With rev-vdW-DF2, we obtain for AlCl2I(ads) → AlCl2(ads) + I(ads) on Al-terminated Al3Ti(110) (remark: this method puts whole depositions too far uphill) a ΔE_rxn (species adsorbed separately) of 0.07 eV.

Calculations on a substitutional Cu impurity at a lattice site 2.1 Å beneath the (0001) surface of Ru with r2SCAN+rVV10 on rescaled rev-vdW-DF2 geometries (remark: the same calculation in rev-vdW-DF2 missed its lab check on pure metals) yield an energy to replace one ruthenium atom with copper using the elemental solids as reservoirs of 0.94 eV and a segregation energy E_seg with respect to the same type of site at a depth of 4.2 Å (negative if this site is favoured) of 0.11 eV.

With CCSD(T)//ωB97X-D3(BJ), we obtain for the gas-phase dissociative ionization e⁻ + As(vinyl)2 → As(vinyl) + C2H3⁺ + 2 e⁻ (remark: not checked against measurements) a thermochemical reaction threshold ΔE(0 K) of 11.65 eV.

Calculations on a Pca2_1 Hf0.5Zr0.5O2 (001) slab in vacuum (6 cation layers) (polar axis c, Hf and Zr in alternate planes, with 2 H2O taken up on each face and 1 × (H⁺ taken off on the positive face and H⁺ added on the negative face) per 26 Å² cell) with LDA on r2SCAN+rVV10 geometries (remark: not checked against measurements; rough, as the bare film leaves this phase) yield a total adsorption energy E_ads of H2O per cell, referenced to the clean film (negative = exothermic) of -8.328 eV.

Calculations on the etch step *Mo + *OH + HCl(g) → *Mo-Cl + H2O(g) (HCl turning OH into H2O; once the site has reacted with 1 HCl) on Mo(110), with half a layer of O in threefold hollows (2×1) (1.12 nm² cell) with transition-state theory on r2SCAN+rVV10 (remark: not checked against measurements) yield a log10 of the pseudo-first-order rate constant in s⁻¹ per free site, from the gas at 1 Torr and 25 °C of 4.0, a log10 of the pseudo-first-order rate constant in s⁻¹ per free site, from the gas at 1 Torr and 250 °C of 3.7, a log10 of the pseudo-first-order rate constant in s⁻¹ per free site, from the gas at 1 Torr and 600 °C of 3.7, a log10 of the kinetic constant in s⁻¹ for the adsorbed molecule passing over the barrier at 25 °C of 6.4, a log10 of the kinetic constant in s⁻¹ for the adsorbed molecule passing over the barrier at 250 °C of 9.3 and a log10 of the kinetic constant in s⁻¹ for the adsorbed molecule passing over the barrier at 600 °C of 10.9.

Calculations on the gas-phase ion-pair formation e⁻ + HfF(NMe2)2 → HfF(NMe2)⁺ + NMe2⁻ + e⁻ with PBE0-D3(BJ)//ωB97X-D3(BJ) (remark: not checked against measurements) yield a thermochemical reaction threshold ΔE(0 K) of 9.80 eV.

Calculations on one NO molecule in densified SiO2 glass (at one cell's bottleneck, in a ring of 8 Si and 8 O atoms, centred 1.93 Å from the nearest atom of the undisturbed glass, closest contact O to O 2.39 Å) with transition-state theory on r2SCAN+rVV10 (remark: not checked against measurements; the glass is a bond-switching model; the search can miss sites where the gas takes an electron or reacts; uncertain by an order of magnitude or more; a real film may be far more permeable) yield a common logarithm of that cell's permeation coefficient in mol/(m s Pa) for a dilute gas at 25 °C of -32.0, a common logarithm of that cell's permeation coefficient in mol/(m s Pa) for a dilute gas at 200 °C of -26.0, a common logarithm of that cell's permeation coefficient in mol/(m s Pa) for a dilute gas at 400 °C of -22.9 and a common logarithm of that cell's permeation coefficient in mol/(m s Pa) for a dilute gas at 900 °C of -19.7.

Calculations on antisite Ga on the N sublattice (Ga_N) in α-GaN (charge +3, spin 1/2, about Cs symmetry, nucleus: Ga with 4 N at 1.92 to 1.96 Å, 4.63 Å from the atom with the most spin, mean of 2 alike) with r2SCAN on HSE06 geometries (remark: this charge is never the stable one; the isotropic part lacks core polarization; in a test radical the isotropic part was over 25% off the all-electron value) yield an A_iso(⁶⁹Ga) of 26.4 MHz and a Ga-69 dipolar hyperfine constant A_dip (A∥ = A_iso + 2A_dip) of 4.32 MHz.

Calculations on the surface dissociation step CH3O* + * → HCHO* + H* on Al/Ir-terminated IrAl(110) with r2SCAN+rVV10//rev-vdW-DF2 (remark: not checked against measurements) yield a ΔE_rxn (species adsorbed separately) of -0.05 eV.

Calculations on substitutional Sn at a lattice site 0.7 Å below the stepped Rh(211) surface with rev-vdW-DF2 yield a Sn height above the topmost atoms of the clean surface of -0.32 Å, a Sn displacement from the ideal lattice site of 0.42 Å, a Sn–Rh NN distance of 2.71 Å, a Bader charge on Sn of 0.66 e and a max. host atom displacement of 0.05 Å.

With ωB97X-D3(BJ), we obtain for gaseous WO(OH)⁺ (triplet, cation of: hydroxooxotungsten) a Hirshfeld charge of the tungsten atom of 1.15 e, a Hirshfeld charge on the terminal O atom bonded to the central W of -0.18 e, a Hirshfeld charge on the hydroxyl group of 0.04 e, a net Hirshfeld spin population at the W site of 1.94, a Hirshfeld spin density on the terminal O of the central W atom of -0.02 and a Hirshfeld spin on the coordinated OH group of 0.08.

Calculations on gaseous InCl2(AsH3)⁻ (singlet, anion of: (arsine)dichloroindium) with ωB97X-D3(BJ) yield a zero-point vibrational energy (ZPVE) of 0.687 eV, a lowest harmonic frequency of 45 cm-1 and a highest harmonic frequency ω_max of 2335 cm-1.

With r2SCAN+rVV10, we obtain for polar orthorhombic (Pca21) HfO2 with Sr on 6.25% of the cation sites and compensating vacancies on 3.12% of the O sites (stress-free, one quasi-random Hf30Sr2O62 cell, uniform polarization reversal with oxygen crossing the cation planes, through Pbcm) (remark: not checked against measurements) a polarization switching barrier of 143.3 meV per formula unit, an E_reversed − E_initial (dopants fixed in place) of 0.0 meV per formula unit and a ½ΔP on switching, c-axis component of 63.0 μC cm⁻².

Calculations on electron-impact ion-pair formation from gas-phase GaCl3(NH3) giving GaCl2(NH3)⁺ and Cl⁻ with PBE0-D3(BJ)//ωB97X-D3(BJ) (remark: not checked against measurements) yield a thermochemical reaction threshold ΔE(0 K) of 7.57 eV.

With rev-vdW-DF2, we obtain for NH3 adsorbed on the clean β-Mo2N(001) surface (coverage 0.69 per nm², intact) (remark: the surface is metastable, as it has a lower form) a shortest N-Mo bond length between adsorbate and surface of 2.27 Å.

Calculations on an O vacancy in amorphous In-Ga-Zn oxide (In:Ga:Zn = 2:3:1) (mean over 4 sites with 2 Ga + 1 Zn around the O site) with DFT-HSE06 (remark: a learned potential made the glass; not checked against measurements) yield a lowest vacancy hopping barrier for a single hop in the +2 charge state of 0.78 eV.

Calculations on the reaction CHC(O)CH2O* + O* → CHC(O)CHO* + OH* on Cu(111) with rev-vdW-DF2 (remark: not checked against measurements) yield a ΔE_rxn (species adsorbed separately) of -0.30 eV.

Calculations on the adsorbed product of the step O-H* + HfCl4 → O-HfCl3* + HCl on silicon (100) surface (2×1) whose dimers each carry one hydrogen atom and one OH group, with all the groups on the same side of the row (coverage 0.85 per nm²) with r2SCAN on r2SCAN+rVV10 geometries (remark: the product may have lower forms) yield an adsorbate-induced vacuum level shift relative to the adsorbate-free surface of 1.01 eV.

Calculations on anion dissociation (PbBr3⁻ → PbBr2⁻ + Br, gas phase) with ωB97M-V//ωB97X-D3(BJ) (remark: not checked against measurements) yield a 0 K dissociation energy of 3.46 eV.

With rev-vdW-DF2, we obtain for CN* on W(110) (remark: this method missed its lab check) a formation energy E_f with respect to gaseous CH4, NH3 and H2 of 0.27 eV.

With LAK on r2SCAN geometries, we obtain for an In atom (bonded to 5 O at 2.11 to 2.18 Å) in amorphous In-Ga-Zn oxide (In:Ga:Zn = 2:2:1) (defect-free, quenched sample 2) (remark: such values missed their lab check, which had only other elements; a learned potential made the glass) a ¹¹⁵In nuclear quadrupole coupling constant (C_Q) of 130 MHz.

With LAK ΔSCF on r2SCAN geometries, we obtain for an O atom (neighbours Zn at 2.01 Å (which has 4 O), In at 2.07 Å (4 O), In at 2.20 Å (6 O); 2.69 Å from the defect) at an O vacancy (charge +2; the missing O was bonded to 2 In and 2 Zn; nearest metals Zn at 2.1 Å, In at 2.3 Å, In at 2.5 Å, Zn at 3.0 Å and Zn at 3.1 Å) in amorphous In-Zn oxide (In:Zn = 1:1) (remark: not checked against measurements; a learned potential made the glass; without the cell's charged background, about 0.2 eV higher per unit of positive charge) an O 1s chemical shift in binding energy, referenced to the average of all O sites in the defect-free film of 0.27 eV.

Calculations on polar orthorhombic (Pca21) ZrO2 with Sr on 3.12% of the cation sites and compensating vacancies on 1.56% of the O sites ((111) film at -3% biaxial strain, one quasi-random Zr31SrO63 cell) with r2SCAN+rVV10 yield an average dynamical charge of Sr, Born (transverse) of 2.68 e, an average dynamical charge of Zr, Born (transverse) of 5.35 e and an average dynamical charge of O, Born (transverse) of -2.67 e.

Calculations on the Mg + Si system (two neutral atoms in free space) (lowest electronic state found, classical scattering by the repulsive part of the potential, by centre-of-mass energy) with scalar-relativistic MP2 (remark: not checked against measurements) yield a σ_MT(E = 100 eV) of 2.54 Å², a σ_MT(E = 300 eV) of 1.37 Å², a σ_MT(E = 1000 eV) of 0.604 Å² and a σ_MT(E = 3000 eV) of 0.238 Å².

Calculations on rocksalt-structured Al0.67Sc0.33N with substitutional Lu at a cation fraction of 4.17% (stress-free, one quasi-random Al30Sc16Lu2N48 cell) with r2SCAN+rVV10 (remark: not checked against measurements) yield a cell parameter a of 4.248 Å.

Calculations on the reaction SiH4* + F* → SiH3* + HF* on Mo/Si-terminated tetragonal MoSi2(110) with r2SCAN+rVV10//rev-vdW-DF2 (remark: the same calculation in rev-vdW-DF2 missed its lab check) yield an E_act vs. separately adsorbed reactants of 1.16 eV.

With TASK on r2SCAN geometries, we obtain for tin-doped silicon (Fd-3m) with a substitutional dopant concentration of 7.7×10²⁰ cm⁻³ (1.56 at.%) (periodic array of neutral dopants, at the undoped r2SCAN lattice, no spin-orbit coupling) (remark: the same calculation in HSE06 missed its lab check) a calculated Δ(E_C − E_V) on doping for the host-like band edges of -0.042 eV.

Calculations on Ta on C's site in 3C-SiC [F-43m] (charge +1, Ta relaxed off the site) with DFT-r2SCAN yield a Ta displacement from the ideal lattice site of 0.96 Å.

With B2GP-PLYP-D3(BJ)//ωB97X-D3(BJ), we obtain for gaseous Ni(CO)3(NCMe) (name: (acetonitrile)tricarbonylnickel) (remark: not checked against measurements; spin-contaminated) a vertical detachment energy of the anion (weakly bound fragments) of 1.32 eV.

Calculations on adsorbed TMA on the clean TiN (100) facet (coverage 0.86 per nm², intact) with vdW-DF2 yield a shortest Al-N bond length between adsorbate and surface of 2.00 Å.

Calculations on a substitutional Co atom (Co_C) in C [Fd-3m] (in its lowest form at each charge) with DFT-HSE06 yield a relaxation volume in charge state +1 with the Fermi level at the valence band maximum of 7.2 Å³, a ΔV_rel (q = +1, E_F = E_C) of 8.0 Å³, a dΔE_f/dε for (001) in-plane biaxial strain (positive in tension), q = +1, ε_F = 0 at the VBM of -370 meV/% and a slope of defect formation energy vs. tensile strain, uniaxial stress along [110], charge +1, Fermi level at the valence band edge of -183 meV/%.

With DFT-HSE06, we obtain for a pair made of substitutional N on the O site and an interstitial F atom (N_O–F_i) in baddeleyite-type HfO2 (charge -1, spin 1/2, on the O site with 3 Hf at a mean 2.08 Å, about C1 symmetry, nucleus: N with 3 Hf at 2.10 to 2.15 Å and 1 F at 2.15 Å, part of the defect and with the most spin) (remark: this charge is never the stable one) a ¹⁴N principal hyperfine coupling constant (smallest in magnitude) of -10.8 MHz, a ¹⁴N principal hyperfine coupling constant (middle by magnitude) of -11.3 MHz, a principal ¹⁴N hyperfine coupling constant of largest magnitude of 102 MHz and a core-polarization contribution to the ¹⁴N isotropic hyperfine coupling constant of -38.3 MHz.